Compound; System; Theory; Remark; Modification-induced vacuum level shift, measured against the potential deep inside the slab [eV]
fluorinated anatase-phase TiO2(101) with 5.2 and 5.2 nm⁻² of terminal and bridging F respectively, after replacing 2.6 nm⁻² O by 2 F each; 1.16 nm² cell; r2SCAN+rVV10; a rebuilt layer, which a real surface needn't reach; -0.06
initially bare hexagonal La2O3(0001), after replacing 0.8 O per nm² by 2 Br each; 1.20 nm² cell; RPBE//r2SCAN+rVV10; -; 0.82